First-principles data

Within DFT-r2SCAN, Ni56Y36Si8 glass (remark: a learned potential made the glass) is found to have a mass density of 6.40 g/cm3.

amorphous Si0.59B0.3Ca0.06Ba0.05O1.539N0.134 was studied in DFT-r2SCAN (remark: a learned potential made the glass), where its dielectric constant κ (static) equals 5.928.